First-principles data

GaIn3As4 (R3m), (0001) biaxial strain, ε = +1.6%
functional: MACE-MPA-0 (machine-learned potential)
min. optical phonon freq. at Γ (imag. as negative): 36.94 1/cm

Cd2AsCl (R3m), +0.8% biaxial strain in the (0001) plane
functional: PET-OMAD-S (machine-learned potential)
min. optical phonon freq. at Γ (imag. as negative): 23.25 1/cm

InSbSe2Te (R3m), on the lattice of BiSbSe2Te
functional: PBE+D3(BJ)
min. optical phonon freq. at Γ (imag. as negative): 37.70 1/cm

AlInN2 (P3m1), (0001) biaxial strain, ε = +1.5%
functional: LDA
min. optical phonon freq. at Γ (imag. as negative): 149.1 1/cm

AlB2-type VB2 (P6/mmm), -3% (0001) biaxial strain, out-of-plane dimension fixed
functional: PBE
min. optical phonon freq. at Γ (imag. as negative): 507.3 1/cm

TaRhSr4O8 (C2/m)
functional: PBEsol
min. optical phonon freq. at Γ (imag. as negative): -121.3 1/cm

Si3C (R3m)
functional: PBE+D3(BJ)
min. optical phonon freq. at Γ (imag. as negative): 145.3 1/cm

AlB2-type Ga2Ba (P6/mmm)
functional: PET-OMat-S (machine-learned potential)
min. optical phonon freq. at Γ (imag. as negative): 63.92 1/cm

BiCa3Cl3 (Pm-3m)
functional: PBEsol
min. optical phonon freq. at Γ (imag. as negative): 40.13 1/cm

zinc-blende AlAs (F-43m), (001) biaxial strain, ε = -2%
functional: PBE+D3
min. optical phonon freq. at Γ (imag. as negative): 364.4 1/cm

CdBaF2Cl2 (R-3m)
functional: PET-MAD-S 1.6 (machine-learned potential)
min. optical phonon freq. at Γ (imag. as negative): -61.97 1/cm

BiCdFeSr (I4/mmm)
functional: MACE-MPA-0 (machine-learned potential)
min. optical phonon freq. at Γ (imag. as negative): -52.91 1/cm

Ni6PdIrSi8 (Pm)
functional: MACE-MPA-0 (machine-learned potential)
min. optical phonon freq. at Γ (imag. as negative): 80.31 1/cm

CoAgAl2 (P4/mmm), on the lattice of CoCuAl2
functional: PBEsol
min. optical phonon freq. at Γ (imag. as negative): 143.9 1/cm

Ga4SeS3 (P3m1), -2.4% (0001) biaxial strain, out-of-plane dimension fixed
functional: PBE+D3(BJ)
min. optical phonon freq. at Γ (imag. as negative): 24.18 1/cm
mean clamped-ion dielectric constant: 7.008
isotropically averaged refractive index n(λ → ∞): 2.647

CdTiPAs (R3m)
functional: PET-MAD-S 1.6 (machine-learned potential)
min. optical phonon freq. at Γ (imag. as negative): 53.15 1/cm